## ScZr2ZnO (P4/mmm)
r²SCAN results
density of electronic states at ε_F: 0.59 per eV per atom